{"formula": "Ca5Pd24Ag2Tl", "sg": "#65", "xc": "r2SCAN", "formation energy [eV/atom]": -0.34}
{"formula": "erbium(II) chloride", "sg": "#216", "xc": "r²SCAN+D4", "formation energy [eV/atom]": -2.30}
{"formula": "MnO(SeO4)", "sg": "C2/c", "xc": "r²SCAN+U+rVV10", "formation energy [eV/atom]": -1.05}
{"formula": "CdIn32Sn8S31", "sg": "#1", "xc": "r2SCAN", "formation energy [eV/atom]": -0.62}
{"formula": "TlZr2Se4", "sg": "#63", "xc": "r²SCAN+rVV10", "formation energy [eV/atom]": -1.30}
{"formula": "cesium monosilicide", "sg": "#121", "xc": "r²SCAN+rVV10", "formation energy [eV/atom]": -0.10}
{"formula": "apatite-type barium vanadate chloride", "xc": "r²SCAN+U", "formation energy [eV/atom]": -3.08}
{"formula": "LiCuNiMn3O8", "sg": "#198", "xc": "r²SCAN+U", "formation energy [eV/atom]": -1.75}
{"formula": "La3Sb2Se3", "sg": "#129", "xc": "r2SCAN", "formation energy [eV/atom]": -1.88}
{"formula": "SrNi7Al8", "sg": "#166", "xc": "r2SCAN", "formation energy [eV/atom]": -0.58}
{"formula": "Ti3Al6Ge", "sg": "#65", "xc": "PBEsol", "formation energy [eV/atom]": -0.38}
{"formula": "Y3Ge4", "sg": "#63", "xc": "r2SCAN", "formation energy [eV/atom]": -0.87}
{"formula": "SrCa3N2F2", "sg": "#13", "xc": "HSE06", "formation energy [eV/atom]": -2.01}
{"formula": "In3SeS4", "sg": "#8", "xc": "r2SCAN", "formation energy [eV/atom]": -0.62}
{"formula": "LiAu2", "sg": "#63", "xc": "r2SCAN", "formation energy [eV/atom]": -0.42}
{"formula": "Ge2W8Se13S16", "sg": "#2", "xc": "r²SCAN+rVV10", "formation energy [eV/atom]": -0.55}
{"formula": "Cr3Ru2HgGe", "sg": "#129", "xc": "r2SCAN", "formation energy [eV/atom]": 0.12}
{"formula": "CsTlZnB2O5", "sg": "#1", "xc": "r2SCAN", "formation energy [eV/atom]": -2.06}
{"formula": "Co3Al4", "sg": "#230", "xc": "r2SCAN", "formation energy [eV/atom]": -0.42}
{"formula": "SbO(SO4)F", "sg": "#14", "xc": "r²SCAN+rVV10", "formation energy [eV/atom]": -1.54}
{"formula": "In4SbAs3", "sg": "#63", "xc": "r²SCAN+rVV10", "formation energy [eV/atom]": -0.23}
{"formula": "ScPd3", "sg": "#194", "xc": "r2SCAN", "formation energy [eV/atom]": -0.85}
{"formula": "AgNiO2", "sg": "P1", "xc": "r2SCAN", "formation energy [eV/atom]": -0.72}
{"formula": "Li10SrLa4Al4SiO20", "sg": "#8", "xc": "PBE0", "formation energy [eV/atom]": -2.85}